Computed values

Sr3Ru3O13 [#2]; r2SCAN meta-GGA (remark: with most of the surface rearranged); mean surface energy of the equilibrium morphology: 0.22 J/m2; area fraction of the dominant facet family in the Wulff shape: 69 %; flatness of the minimum-surface-energy crystal shape: 4.66; elongation of the Wulff shape: 1.09; Wulff crystal sphericity: 0.62; energy of formation of a 5 nm nanocrystal: -1.641 eV atom⁻¹
Fe2GaTe [#194]; GGA-PBEsol; mean surface energy of the equilibrium morphology: 0.54 J/m2; flatness of the minimum-surface-energy crystal shape: 1; elongation of the Wulff shape: 2.32; Wulff crystal sphericity: 0.85; energy of formation of a 5 nm nanocrystal: 0.040 eV atom⁻¹
ZrS2 (zirconium(IV) sulfide) [#12]; r²SCAN+rVV10 (remark: with most of the surface rearranged); mean surface energy of the equilibrium morphology: 0.37 J/m2; area fraction of the dominant facet family in the Wulff shape: 63 %; flatness of the minimum-surface-energy crystal shape: 3.15; elongation of the Wulff shape: 1.12; Wulff crystal sphericity: 0.69; energy of formation of a 5 nm nanocrystal: -1.669 eV atom⁻¹
V2O5 (vanadia) [#135], face: (1 0 1); r2SCAN meta-GGA (remark: with most of the surface rearranged); mean surface energy of the equilibrium morphology: 0.18 J/m2; area fraction of the dominant facet family in the Wulff shape: 72 %; flatness of the minimum-surface-energy crystal shape: 1; elongation of the Wulff shape: 2.92; Wulff crystal sphericity: 0.77; energy of formation of a 5 nm nanocrystal: -2.431 eV atom⁻¹
HgZnSe2 [#122]; r²SCAN+rVV10; mean surface energy of the equilibrium morphology: 0.43 J/m2; area fraction of the dominant facet family in the Wulff shape: 57 %; flatness of the minimum-surface-energy crystal shape: 1; elongation of the Wulff shape: 1; Wulff crystal sphericity: 0.93; energy of formation of a 5 nm nanocrystal: -0.437 eV atom⁻¹
Gd2Bi4O9 [I4/m]; r2SCAN meta-GGA; mean surface energy of the equilibrium morphology: 0.21 J/m2; area fraction of the dominant facet family in the Wulff shape: 77 %; flatness of the minimum-surface-energy crystal shape: 1; elongation of the Wulff shape: 4.04; energy of formation of a 5 nm nanocrystal: -2.055 eV atom⁻¹
Cs2SnSe2S [C2/m]; r²SCAN+rVV10; mean surface energy of the equilibrium morphology: 0.22 J/m2; area fraction of the dominant facet family in the Wulff shape: 36 %; flatness of the minimum-surface-energy crystal shape: 1.23; elongation of the Wulff shape: 1.27; Wulff crystal sphericity: 0.88; energy of formation of a 5 nm nanocrystal: -1.058 eV atom⁻¹
Sr2Nb3Ru8Sn5 [#139]; r²SCAN+rVV10; mean surface energy of the equilibrium morphology: 0.96 J/m2; area fraction of the dominant facet family in the Wulff shape: 66 %; flatness of the minimum-surface-energy crystal shape: 3.81; elongation of the Wulff shape: 1; Wulff crystal sphericity: 0.68; energy of formation of a 5 nm nanocrystal: -0.223 eV atom⁻¹
NaCu9 [#129]; r²SCAN+rVV10; mean surface energy of the equilibrium morphology: 0.66 J/m2; area fraction of the dominant facet family in the Wulff shape: 70 %; flatness of the minimum-surface-energy crystal shape: 4.56; elongation of the Wulff shape: 1; Wulff crystal sphericity: 0.64; energy of formation of a 5 nm nanocrystal: 0.182 eV atom⁻¹
KY2PaO6 [P-3m1]; r²SCAN+rVV10; mean surface energy of the equilibrium morphology: 0.82 J/m2; area fraction of the dominant facet family in the Wulff shape: 73 %; flatness of the minimum-surface-energy crystal shape: 1.16; elongation of the Wulff shape: 1; Wulff crystal sphericity: 0.85; energy of formation of a 5 nm nanocrystal: -3.499 eV atom⁻¹
NaBC7 [Pm]; r2SCAN meta-GGA; mean surface energy of the equilibrium morphology: 0.57 J/m2; area fraction of the dominant facet family in the Wulff shape: 86 %; flatness of the minimum-surface-energy crystal shape: 11.67; elongation of the Wulff shape: 1.15; Wulff crystal sphericity: 0.39
GdBi3O6 [P-4]; r2SCAN meta-GGA; mean surface energy of the equilibrium morphology: 0.27 J/m2; area fraction of the dominant facet family in the Wulff shape: 84 %; flatness of the minimum-surface-energy crystal shape: 1; elongation of the Wulff shape: 2.64; energy of formation of a 5 nm nanocrystal: -1.785 eV atom⁻¹
Nb31Se4S4 [#12]; r2SCAN meta-GGA; mean surface energy of the equilibrium morphology: 0.83 J/m2; area fraction of the dominant facet family in the Wulff shape: 61 %; flatness of the minimum-surface-energy crystal shape: 3.06; elongation of the Wulff shape: 1.32; Wulff crystal sphericity: 0.68; energy of formation of a 5 nm nanocrystal: -0.258 eV atom⁻¹
KZr2SbTe2 [#164]; r²SCAN+rVV10; mean surface energy of the equilibrium morphology: 0.48 J/m2; flatness of the minimum-surface-energy crystal shape: 1.06; elongation of the Wulff shape: 1; Wulff crystal sphericity: 0.84; energy of formation of a 5 nm nanocrystal: -0.918 eV atom⁻¹
BaNb3O6 [#193]; r2SCAN meta-GGA; mean surface energy of the equilibrium morphology: 1.25 J/m2; area fraction of the dominant facet family in the Wulff shape: 35 %; flatness of the minimum-surface-energy crystal shape: 1.33; elongation of the Wulff shape: 1; Wulff crystal sphericity: 0.94; energy of formation of a 5 nm nanocrystal: -2.713 eV atom⁻¹
SrCa3Sn6Ge2P8 [#166]; r2SCAN meta-GGA; mean surface energy of the equilibrium morphology: 0.28 J/m2; area fraction of the dominant facet family in the Wulff shape: 52 %; flatness of the minimum-surface-energy crystal shape: 2.14; elongation of the Wulff shape: 1; Wulff crystal sphericity: 0.77; energy of formation of a 5 nm nanocrystal: -0.496 eV atom⁻¹
NaSr2Zr5Zn14 [R3m]; r²SCAN+rVV10; mean surface energy of the equilibrium morphology: 0.63 J/m2; area fraction of the dominant facet family in the Wulff shape: 73 %; flatness of the minimum-surface-energy crystal shape: 4.85; elongation of the Wulff shape: 1; Wulff crystal sphericity: 0.62; energy of formation of a 5 nm nanocrystal: -0.150 eV atom⁻¹
Ba2CeN2 [R-3m]; r²SCAN+rVV10; mean surface energy of the equilibrium morphology: 0.48 J/m2; flatness of the minimum-surface-energy crystal shape: 1.08; elongation of the Wulff shape: 1; Wulff crystal sphericity: 0.93; energy of formation of a 5 nm nanocrystal: -0.948 eV atom⁻¹
Ca3C12BrF [P3m1]; r²SCAN+rVV10; mean surface energy of the equilibrium morphology: 0.96 J/m2; area fraction of the dominant facet family in the Wulff shape: 55 %; flatness of the minimum-surface-energy crystal shape: 2.5; elongation of the Wulff shape: 1; Wulff crystal sphericity: 0.77; energy of formation of a 5 nm nanocrystal: -0.485 eV atom⁻¹
Rh (metallic rhodium) [#189]; r2SCAN meta-GGA (remark: with most of the surface rearranged); mean surface energy of the equilibrium morphology: 2.12 J/m2; area fraction of the dominant facet family in the Wulff shape: 32 %; flatness of the minimum-surface-energy crystal shape: 1.56; elongation of the Wulff shape: 1; energy of formation of a 5 nm nanocrystal: 0.322 eV atom⁻¹
NaPd3AsP5 [#15]; r2SCAN meta-GGA; mean surface energy of the equilibrium morphology: 0.84 J/m2; area fraction of the dominant facet family in the Wulff shape: 52 %; flatness of the minimum-surface-energy crystal shape: 2.12; elongation of the Wulff shape: 1.03; energy of formation of a 5 nm nanocrystal: -0.342 eV atom⁻¹
NiAs2O4 [#135]; r²SCAN+U; mean surface energy of the equilibrium morphology: 0.44 J/m2; area fraction of the dominant facet family in the Wulff shape: 52 %; flatness of the minimum-surface-energy crystal shape: 1; elongation of the Wulff shape: 1.84; Wulff crystal sphericity: 0.86; energy of formation of a 5 nm nanocrystal: -1.306 eV atom⁻¹
LiGaS2 [P-4m2], face: (0 0 1); r²SCAN+rVV10; mean surface energy of the equilibrium morphology: 0.70 J/m2; area fraction of the dominant facet family in the Wulff shape: 74 %; flatness of the minimum-surface-energy crystal shape: 1.24; elongation of the Wulff shape: 1; Wulff crystal sphericity: 0.91; energy of formation of a 5 nm nanocrystal: -1.059 eV atom⁻¹
Ba2GeO4 (barium orthogermanate) [#12]; r2SCAN meta-GGA; mean surface energy of the equilibrium morphology: 0.60 J/m2; area fraction of the dominant facet family in the Wulff shape: 33 %; flatness of the minimum-surface-energy crystal shape: 1.07; elongation of the Wulff shape: 1.36; Wulff crystal sphericity: 0.88; energy of formation of a 5 nm nanocrystal: -2.598 eV atom⁻¹
tetragonal Nb5Ge3, face: (0 0 1); r2SCAN meta-GGA; mean surface energy of the equilibrium morphology: 2.10 J/m2; area fraction of the dominant facet family in the Wulff shape: 30 %; flatness of the minimum-surface-energy crystal shape: 1.18; elongation of the Wulff shape: 1; Wulff crystal sphericity: 0.97; energy of formation of a 5 nm nanocrystal: -0.274 eV atom⁻¹
Ni18TlAl12Te2 [#123]; r2SCAN meta-GGA; mean surface energy of the equilibrium morphology: 0.44 J/m2; area fraction of the dominant facet family in the Wulff shape: 81 %; flatness of the minimum-surface-energy crystal shape: 8.2; elongation of the Wulff shape: 1; Wulff crystal sphericity: 0.49
Ir (iridium) [#8]; r2SCAN meta-GGA; mean surface energy of the equilibrium morphology: 1.87 J/m2; area fraction of the dominant facet family in the Wulff shape: 34 %; flatness of the minimum-surface-energy crystal shape: 1.28; elongation of the Wulff shape: 1.2; Wulff crystal sphericity: 0.87; energy of formation of a 5 nm nanocrystal: 0.604 eV atom⁻¹
RbSr4BiCu2O8 [#2]; r2SCAN meta-GGA; mean surface energy of the equilibrium morphology: 0.25 J/m2; area fraction of the dominant facet family in the Wulff shape: 75 %; flatness of the minimum-surface-energy crystal shape: 5.1; elongation of the Wulff shape: 1.2; Wulff crystal sphericity: 0.57; energy of formation of a 5 nm nanocrystal: -2.015 eV atom⁻¹
Hf10Ga3Pb2C6 [P-6m2]; r2SCAN meta-GGA; mean surface energy of the equilibrium morphology: 0.41 J/m2; area fraction of the dominant facet family in the Wulff shape: 85 %; flatness of the minimum-surface-energy crystal shape: 10.16; elongation of the Wulff shape: 1; Wulff crystal sphericity: 0.43
Zr3Ti3BBi2 [#189]; r2SCAN meta-GGA; mean surface energy of the equilibrium morphology: 1.45 J/m2; area fraction of the dominant facet family in the Wulff shape: 50 %; flatness of the minimum-surface-energy crystal shape: 1; elongation of the Wulff shape: 1.15; Wulff crystal sphericity: 0.94; energy of formation of a 5 nm nanocrystal: -0.257 eV atom⁻¹
CsTi24B24O8N8 [#187]; r²SCAN+rVV10; mean surface energy of the equilibrium morphology: 0.77 J/m2; area fraction of the dominant facet family in the Wulff shape: 80 %; flatness of the minimum-surface-energy crystal shape: 8; elongation of the Wulff shape: 1; Wulff crystal sphericity: 0.50; energy of formation of a 5 nm nanocrystal: -1.620 eV atom⁻¹
FeSe2 (iron diselenide) [#61]; r²SCAN+rVV10; mean surface energy of the equilibrium morphology: 1.23 J/m2; area fraction of the dominant facet family in the Wulff shape: 20 %; flatness of the minimum-surface-energy crystal shape: 1.03; elongation of the Wulff shape: 1.11; Wulff crystal sphericity: 0.93; energy of formation of a 5 nm nanocrystal: -0.159 eV atom⁻¹